DFT results

* clean β-Si3N4(0001) slab, surface Si atom (bonded to 3 N, and to Ru of the adsorbate; 0.2 Å below the adsorbate-free surface's top heavy atom) beside intact adsorbed Ru(EtCp)2, at a coverage of 0.67/nm²: HSE06 ΔSCF on r2SCAN+rVV10 geometries (remark: its lab check passed, but had no case like this; the surface is metastable, as it has a lower form; partly dissociated, with a bond stretched by over 18%) Si 2p3/2 binding energy (referenced to the vacuum level of the adsorbate-free surface, calibrated to one measured line) 106.38 eV, Si 2p3/2 core-level shift with respect to the substrate line -0.43 eV
* HfO2(001) (monoclinic, fluorinated, bridging F: 7.6 nm⁻²), Si atom (bonded to 3 H and Si; 2.7 Å above the adsorbate-free surface's top heavy atom) of intact adsorbed Si2H6, at a coverage of 0.95/nm²: HSE06 ΔSCF on r2SCAN+rVV10 geometries (remark: its lab check passed, but had no case like this; one of several forms of this termination; the surface is metastable, as it has a lower form) Si 2p3/2 binding energy (referenced to the vacuum level of the adsorbate-free surface, calibrated to one measured line) 106.09 eV
* (101) surface of α-cristobalite SiO2 with NH2 at a coverage of 4.9 nm⁻², surface Si atom (bonded to 3 O, and to O of the adsorbate; 1.6 Å below the adsorbate-free surface's top heavy atom) beside reacted O3 (split into H2NO (with NH2 from the slab, with no bond to the surface) and O2 (on Si)), at a coverage of 0.61/nm²: HSE06 ΔSCF on r2SCAN+rVV10 geometries (remark: its lab check passed, but had no case like this; one of several forms of this termination; the surface is metastable, as it has a lower form; other products may be lower) Si 2p3/2 binding energy (referenced to the vacuum level of the adsorbate-free surface, calibrated to one measured line) 107.12 eV, Si 2p3/2 core-level shift with respect to the substrate line 0.08 eV